DFT results

1. Si(001)-2×1 surface without adsorbates, band of the Si-H stretch of SiH3 bonded to C (the lower in wavenumber of 2 such; 2 modes per cell) at the reacting site after the step SiH4(g) → SiH3* + H* (at the two atoms of one dimer (bare Si and bare C)), simulation cell of 2.4 nm²: r2SCAN+rVV10 (remark: the structure has an imaginary mode, so may not be a minimum; the product may have lower forms) harmonic vibrational frequency (intensity-weighted average) 2176 cm^-1, Morse estimate of the anharmonic vibrational wave number 2098 cm^-1, harmonic frequency of the deuterated isotopologue (D replacing H) 1562 cm^-1